{"compound": "orthorhombic K2MgTe2", "space_group": "Ibam, No. 72", "method": "r2SCAN+rVV10 with independent particles and HSE06's gap", "V_d": 12.2, "spread of the absorption onset energy E_onset between polarisations [eV]": 0.05, "ion-clamped dielectric constant within the independent-particle approximation (IPA)": 4.32, "theoretical maximum solar cell efficiency for a film 500 nm thick [%]": 1.4, "linear absorption coefficient at a wavelength of 589 nm [per μm]": 0.00}
{"compound": "monoclinic Tl4CdNb2O8", "space_group": "C2/m, No. 12", "method": "r2SCAN with independent particles and HSE06's gap", "V_d": 14.3, "spread of the absorption onset energy E_onset between polarisations [eV]": 0.34, "ion-clamped dielectric constant within the independent-particle approximation (IPA)": 4.37, "theoretical maximum solar cell efficiency for a film 500 nm thick [%]": 1.3, "linear absorption coefficient at a wavelength of 589 nm [per μm]": 0.00}